| crystal | space group | case | method | result |
|---|---|---|---|---|
| Ir<sub>2</sub>PtTiSi<sub>4</sub> | Pm | at 10 GPa | r2SCAN meta-GGA | DOS within ~0.2 eV of E<sub>F</sub> 0.388 states/eV per atom |
| W3GeSi5 | Cm | +1.2% biaxial strain in the (001) plane | DFT (PBEsol) | DOS within ~0.2 eV of E<sub>F</sub> 0.123 states/eV per atom; E<sub>strain</sub> 6.086 meV/atom; ⟨σ<sub>∥</sub>⟩ (tension positive) 5.930 GPa |